First-principles data

According to B1WC, ZrFe$_{2}$Sn (space group Fm$\bar{3}$m) has a photon energy at which the absorption coefficient reaches 10 μm⁻¹ of 1.852 eV, a reflectance at 589 nm of 51.95 %, a real part of the complex refractive index at 589 nm of 5.896, an imaginary refractive index (589 nm) of 1.236, a real part of the complex refractive index at 193 nm of 1.509 and an imaginary refractive index (193 nm) of 2.563.
According to r2SCAN+D3(BJ), InGaS3 (space group Cmc21) has a photon energy at which the absorption coefficient reaches 10 μm⁻¹ of 3.237 eV, a reflectance at 589 nm of 21.67 %, a real part of the complex refractive index at 589 nm of 2.742, an imaginary refractive index (589 nm) of 0.000, a real part of the complex refractive index at 193 nm of 2.662 and an imaginary refractive index (193 nm) of 2.052.
According to r2SCAN, Mg$_{2}$CdS$_{2}$Se (space group Cmc2$_{1}$) has a photon energy at which the absorption coefficient reaches 10 μm⁻¹ of 4.036 eV, a reflectance at 589 nm of 15.23 %, a real part of the complex refractive index at 589 nm of 2.280, an imaginary refractive index (589 nm) of 0.000, a real part of the complex refractive index at 193 nm of 2.439 and an imaginary refractive index (193 nm) of 1.375.
At the mBJ level, ordered Mg$_{0.4}$Cd$_{0.3}$Hg$_{0.3}$S$_{0.2}$Se$_{0.8}$ (space group Pm) shows a photon energy at which the absorption coefficient reaches 10 μm⁻¹ of 2.732 eV, a reflectance at 589 nm of 19.39 %, a real part of the complex refractive index at 589 nm of 2.547, an imaginary refractive index (589 nm) of 0.241, a real part of the complex refractive index at 193 nm of 2.382 and an imaginary refractive index (193 nm) of 1.330.
At the TASK level, SrHfO$_{3}$ (space group P4/mbm) shows a photon energy at which the absorption coefficient reaches 10 μm⁻¹ of 6.087 eV, a reflectance at 589 nm of 9.526 %, a real part of the complex refractive index at 589 nm of 1.893, an imaginary refractive index (589 nm) of 0.000, a real part of the complex refractive index at 193 nm of 2.424 and an imaginary refractive index (193 nm) of 0.330.
At the PBEsol level, SnPb$_{5}$S$_{3}$Te$_{3}$ (space group Cm) shows a photon energy at which the absorption coefficient reaches 10 μm⁻¹ of 1.066 eV, a reflectance at 589 nm of 61.52 %, a real part of the complex refractive index at 589 nm of 5.356, an imaginary refractive index (589 nm) of 3.908, a real part of the complex refractive index at 193 nm of 1.086 and an imaginary refractive index (193 nm) of 1.688.
According to HSE06, ordered Sn$_{0.5}$Ge$_{0.5}$SeTe (space group P1) has a photon energy at which the absorption coefficient reaches 10 μm⁻¹ of 1.883 eV, a reflectance at 589 nm of 40.50 %, a real part of the complex refractive index at 589 nm of 4.279, an imaginary refractive index (589 nm) of 0.947, a real part of the complex refractive index at 193 nm of 1.646 and an imaginary refractive index (193 nm) of 2.220.
According to r2SCAN, CdAl$_{4}$As$_{4}$S (space group Cm) has a photon energy at which the absorption coefficient reaches 10 μm⁻¹ of 3.233 eV, a reflectance at 589 nm of 26.44 %, a real part of the complex refractive index at 589 nm of 3.117, an imaginary refractive index (589 nm) of 0.011, a real part of the complex refractive index at 193 nm of 1.590 and an imaginary refractive index (193 nm) of 2.493.
According to PBEsol, La$_{2}$OSe$_{2}$ (space group Cmcm) has a photon energy at which the absorption coefficient reaches 10 μm⁻¹ of 2.464 eV, a reflectance at 589 nm of 30.11 %, a real part of the complex refractive index at 589 nm of 3.414, an imaginary refractive index (589 nm) of 0.237, a real part of the complex refractive index at 193 nm of 1.943 and an imaginary refractive index (193 nm) of 1.998.
At the r2SCAN level, M'-YTaO4 (space group P2/c) shows a photon energy at which the absorption coefficient reaches 10 μm⁻¹ of 5.176 eV, a reflectance at 589 nm of 13.59 %, a real part of the complex refractive index at 589 nm of 2.168, an imaginary refractive index (589 nm) of 0.000, a real part of the complex refractive index at 193 nm of 2.494 and an imaginary refractive index (193 nm) of 0.951.
At the HSE06 level, Zn8S6TeSe (space group Pm) shows a photon energy at which the absorption coefficient reaches 10 μm⁻¹ of 3.985 eV, a reflectance at 589 nm of 19.83 %, a real part of the complex refractive index at 589 nm of 2.605, an imaginary refractive index (589 nm) of 0.015, a real part of the complex refractive index at 193 nm of 3.402 and an imaginary refractive index (193 nm) of 1.626.
According to optB86b-vdW, AgLiCdSiSe$_{2}$S$_{2}$ (space group P1) has a photon energy at which the absorption coefficient reaches 10 μm⁻¹ of 2.671 eV, a reflectance at 589 nm of 23.93 %, a real part of the complex refractive index at 589 nm of 2.906, an imaginary refractive index (589 nm) of 0.152, a real part of the complex refractive index at 193 nm of 2.247 and an imaginary refractive index (193 nm) of 1.672.